First-principles data

According to HSE06, the S-W pair (SO–WHf) in monoclinic HfO2 (0 charge state, total spin 1, O site with 3 bonds to Hf averaging 2.08 Å, approximate point group C1) has a total spin population on the Hf atoms of 0.08 electrons, a total spin population on the O atoms of 0.39 electrons, a total spin population on the S atoms of 0.06 electrons and a total spin population on the W atoms of 1.48 electrons.